Task: estimate the transition-state theory on rev-vdW-DF2//r2SCAN+rVV10 result for the reaction O-H* + Si(NCO)4 → O-Si(NCO)3* + HNCO at a full inhibitor layer of (dimethylamino)trimethylsilane (bound by SiMe3(NMe2) + H* → SiC3H9* + C2H7N; 0.7 per nm²) on methylated a-SiO2 slab modeling SiOCH, bearing 2.8 Si-CH3 groups and 1.4 OH groups per nm² (1.45 nm² periodic slab, gas held at 10 Pa) (remark: not checked against measurements; one patch of a glass that a learned potential made; the slab may have a lower form; with estimated vibrations).
Answer: Arrhenius activation energy of the surface reaction starting from the adsorbed state at 250 °C 1.66 eV, log10 of the surface reaction rate constant relative to the adsorbed state, k in s⁻¹, T = 250 °C -4.9, log kb (base 10, backward reaction, s⁻¹) at 250 °C -3.2, kB T² d ln k_des/dT for the gaseous product at 250 °C 0.25 eV, log10 of the first-order rate constant for desorption of the gaseous product in s⁻¹ at 250 °C 12.9 and log10 of the fraction of impinging molecules that react at 250 °C -17.5